Calculated properties

When Na3CoO4 (Fmm2) is calculated with r2SCAN+U, the E(VB) − E(VB−1) in the spin channel of the valence-band maximum is 0.02 eV.

When MgCoF5 (No. 71) is calculated with r2SCAN+U, the E(VB) − E(VB−1) in the spin channel of the valence-band maximum is 0.01 eV.

We ran r2SCAN+U on NaCeF4 (No. 141) and found that its E(VB) − E(VB−1) in the spin channel of the valence-band maximum is 0.00 eV.

We ran r²SCAN on Li2Ba2US5 (C2/m) and found that its E(VB) − E(VB−1) in the spin channel of the valence-band maximum is 0.36 eV.

When Cm2O2(CN2) (No. 164) is calculated with r²SCAN, the E(VB) − E(VB−1) in the spin channel of the valence-band maximum is 0.00 eV.

We ran r2SCAN+U+rVV10 on KTi2Br8 (No. 2) and found that its E(VB) − E(VB−1) in the spin channel of the valence-band maximum is 0.05 eV.

When Cs2SrFeBr6 (No. 12) is calculated with r2SCAN+U+rVV10, the E(VB) − E(VB−1) in the spin channel of the valence-band maximum is 0.00 eV.

We ran r²SCAN on RbBaPuO4 (I4mm) and found that its E(VB) − E(VB−1) in the spin channel of the valence-band maximum is 0.23 eV.

When Ba3HfV2O9 (No. 5) is calculated with r2SCAN+U, the E(VB) − E(VB−1) in the spin channel of the valence-band maximum is 0.00 eV.

We ran r2SCAN+rVV10 on Rb2AgPuCl6 (No. 87) and found that its E(VB) − E(VB−1) in the spin channel of the valence-band maximum is 0.19 eV and its energy offset to the valence-band maximum of the other spin channel is 1.20 eV.

We ran r²SCAN on alpha-Cu3(AsO4)2 (No. 14) and found that its E(VB) − E(VB−1) in the spin channel of the valence-band maximum is 0.00 eV.

We ran r2SCAN+rVV10 on C10H18Cl2CoN6 (P-1) and found that its E(VB) − E(VB−1) in the spin channel of the valence-band maximum is 0.09 eV.